Computed values

1. monoclinic Ni<sub>8</sub>Sn<sub>3</sub> [C2/m, No. 12]: SevenNet-0 (machine-learned potential) (remark: without LO-TO splitting) maximum zone-center phonon frequency (no LO-TO splitting) 215 1/cm